Simulation summary

| compound | symmetry | case | method | remark | result |
|---|---|---|---|---|---|
| NH<sub>2</sub>/NH-terminated amorphous Si<sub>3</sub>N<sub>4</sub> (4.3 NH<sub>2</sub>/nm², 4.3 NH/nm²) | - | methoxytrimethylsilane adsorbed, 1.16 nm² cell | transition-state theory on ωB97M-V//r2SCAN+rVV10 | not checked against measurements; one patch of a glass that a learned potential made; the slab has a lower form | Arrhenius activation energy of molecular desorption at 250 °C 0.68 eV; log10 of the molecular desorption rate constant in s⁻¹ at 150 °C 9.2; log10 of the molecular desorption rate constant in s⁻¹ at 250 °C 10.8; log10 of the molecular desorption rate constant in s⁻¹ at 350 °C 11.8; log10 of the molecular desorption rate constant in s⁻¹ at 450 °C 12.6 |
| RuAl | Pm-3m | (211) cleavage, cut between atomic planes 1.22 Å apart, with Ru and Al outermost on both sides | r²SCAN | r2SCAN probably overstates the clean faces' magnetism | normal traction T<sub>n</sub> at rigid opening δ = 1.4 Å 21.3 GPa; normal traction T<sub>n</sub> at rigid opening δ = 1.9 Å 12.8 GPa; normal traction T<sub>n</sub> at rigid opening δ = 2.6 Å 5.49 GPa; normal traction T<sub>n</sub> at rigid opening δ = 3.6 Å 1.46 GPa |
| amorphous InGaZnO<sub>4</sub> generated with a cooling rate of 3 K/ps | - | Zn atom (neighbours O at 1.92, 1.99 and 2.14 Å; H at 1.66 Å; nearest metal Ga at 2.94 Å; 1.66 Å from the defect) at an O vacancy holding two H (charge 0; as two H on metals; the missing O was bonded to 3 In and 1 Zn; nearest metals Zn at 1.9 Å, In at 2.2 Å, In at 2.2 Å, In at 2.3 Å and Ga at 3.1 Å) | r²SCAN | such values missed their lab check; a learned potential made the glass | ⁶⁷Zn quadrupolar coupling constant C_Q 18.7 MHz; electric field gradient asymmetry parameter 0.27 |
| otherwise clean Si(001)-2×1 with one Sb atom occupying the closest equivalent top site that is not bonded to the site | - | reaction H* + H* → H2(g) (recombinative desorption) at the two atoms of one dimer (Si-H and Si-H), 2.36 nm² cell | transition-state theory on RPBE//r2SCAN+rVV10 | r2SCAN+rVV10 missed its lab check on barriers | lg(k/s⁻¹) at 400 °C -4.3; lg(k/s⁻¹) at 600 °C -0.2; lg(k/s⁻¹) at 800 °C 2.4; lg(k/s⁻¹) at 1000 °C 4.1 |
| gaseous CNMe | - | name: methyl isocyanide | ωB97M-V//ωB97X-D3(BJ) | the ion is at best metastable | C 2p character of the added electron's orbital in the dissociated anion 38 %; C 2s character of the added electron's orbital in the dissociated anion 35 %; N 2p character of the added electron's orbital in the dissociated anion 16 %; portion of the attached electron's MO in the fragmented anion not spanned by the occupied free-atom shells 8 %; RMS orbital radius r<sub>rms</sub> of the additional electron in the fragmented negative ion 1.4 Å |
| CH<sub>2</sub>N* → HCN* + H* on the Si-terminated tetragonal MoSi<sub>2</sub>(112) surface | - | - | harmonic transition-state theory on optB88-vdW//rev-vdW-DF2 | the same calculation in rev-vdW-DF2 missed its lab check on barriers; the surface itself rearranges; the barrier may be too low, as DFT didn't follow the whole path | lg(k<sub>rev</sub>/s⁻¹) at 300 °C, site-normalised, unit coverages 2.5 |
| reaction 2 AlH3(N(CH3)3)(g) + MoO2Cl2(g) → Mo(s) + 2 AlCl(g) + N(CH3)3(g) + HCN(g) + 2 CO(g) + 7 H2(g) | - | - | rev-vdW-DF2 | this method missed its lab check, putting depositions too far uphill | reaction energy from total electronic energies 7.41 eV; ΔG at 200 °C with each gas at 1 bar -0.16 eV; ΔG at 300 °C with each gas at 1 bar -1.50 eV; ΔG at 400 °C with each gas at 1 bar -2.84 eV |
| ZnF2(110) with one added ZnF2 unit | - | added Zn atom (originally bonded to 5 F) carrying 1 hfac (the surface has 1 F fewer), 1.65 nm² cell | r2SCAN+rVV10 | - | QTAIM charge of the Zn atom 1.48 e; overall QTAIM (Bader) charge of the ligands -0.69 e; outward shift of the Zn atom 0.25 Å; minimum bond length of the Zn atom to the surface 1.91 Å; number of surface atoms still bonded to the Zn atom 4 |